Simulation summary

Compound	Symmetry	System	Method	Shortest O–Ge separation, defect charge 0 [angstrom]	O dopant offset from the lattice site at q = 0 [angstrom]	Shortest O–Ge separation, defect charge -2 [angstrom]	O dopant offset from the lattice site at q = -2 [angstrom]
Ge4SeS3	P-1	O on S's site, an ordered alloy, on the 2i site with 3 Ge neighbours at a mean 2.43 Å	DFT-HSE06	1.98	0.51	1.83	0.69